Simulation summary

Q: What does PBEsol give for MgZnS2 [Pmc21] (-3.6% uniaxial strain along [010], other dimensions held)?
A: The harmonic mean of the directional hole effective masses is 0.603 m0, the strain energy is 9.183 meV atom⁻¹ and the longitudinal stress in uniaxial tension (+) or compression (−) is -3.792 GPa.

Q: What does PET-OMat-S (machine-learned potential) give for Ni7Ta [I4/mmm]?
A: The stiffness matrix element C44 is 121.5 GPa, the isotropic Poisson ratio (VRH) is 0.318, the longitudinal sound speed in the polycrystalline material is 5.472 km/s, the shear sound speed (polycrystalline) is 2.827 km/s and the Debye characteristic temperature from elastic data is 416.9 K.

Task: estimate the MACE-MPA-0 (machine-learned potential) result for Co3Nb2Ru [R-3m] ((0001) biaxial strain, ε = +1.5%).
Answer: V/N 13.6 Å3/atom

Q: What does r²SCAN give for As10Fe4O22Pb [P-1] ((001) biaxial strain, ε = -0.5%) (remark: not the ground state)?
A: The magnetic moment per atom is 0.54 Bohr magnetons per atom.

Q: What does PBEsol give for BiCaNSr2 [P4/mmm]?
A: The Voigt–Reuss–Hill shear modulus is 42.17 GPa, the Hill Young's modulus EH is 99.11 GPa, the ω_max(Γ) of the simulation cell is 386.5 cm⁻¹, the isotropic Poisson ratio (VRH) is 0.175, the longitudinal sound speed in the polycrystalline material is 4.387 km/s and the shear sound speed (polycrystalline) is 2.753 km/s.

Task: estimate the HISS result for CuO6V2 [P-1] (+1% uniaxial deformation along [001]).
Answer: calculated band gap Eg 4.40 eV

Q: What does r2SCAN+D3(BJ) give for C4N5Se3 [P-1] (+2% biaxial strain in the (001) plane, other dimensions held)?
A: The strain energy is 1.754 meV atom⁻¹ and the half-trace of the in-plane stress tensor (compression negative) is 0.850 GPa.

Task: estimate the MACE-MPA-0 (machine-learned potential) result for C3Y2Zr [P-3m1].
Answer: V/N 15.3 Å3/atom

Task: estimate the PET-MAD-S 1.6 (machine-learned potential) result for wolframite-type O4ScTa.
Answer: V/N 11.6 Å3/atom

Task: estimate the HSEsol result for Ti2V3Fe [R-3m].
Answer: bulk elastic modulus 206 GPa

Q: What does r²SCAN give for Ni3PdPt4 [I4/mmm]?
A: The V/N is 13.7 Å3/atom.

Task: estimate the PET-OMat-S+D3(BJ) (machine-learned potential) result for AgScSeTe [R3m].
Answer: lowest Γ-point phonon frequency excluding acoustic modes (imaginary reported as negative) 60.41 cm⁻¹

Task: estimate the rVV10 result for F2I2Ir [Cmmm] (remark: doubtful: it relaxed to a cell whose proportions differ from the given one's by over 8%).
Answer: formation energy from the elements -1.14 eV/atom

Task: estimate the PET-OMat-S (machine-learned potential) result for CoFeSn4 [I422].
Answer: formation energy from the elements -0.01 eV/atom

Task: estimate the PET-OMat-S (machine-learned potential) result for TaV3Pd4 [Pmm2].
Answer: formation energy from the elements -0.23 eV/atom

Q: What does r2SCAN+rVV10 give for LaFe2Zn2C [P4/mmm]?
A: The formation energy from the elements is -0.09 eV/atom.